Calculated properties

We ran r²SCAN on BaMn3Se4 (space group P-43m) and found that its maximum local magnetic moment is 4.33 μ_B, its magnetization is 0.00 T and its energy by which FM order is favored over the best competing order is -75 meV per magnetic atom.
When ScFe4Be8 (space group I4/mmm) is calculated with r²SCAN, the maximum local magnetic moment is 2.29 μ_B, the magnetization is 0.72 T, the magnitude of the spin polarisation P at the Fermi energy is 13 % and the energy by which FM order is favored over the best competing order is 41 meV per magnetic atom.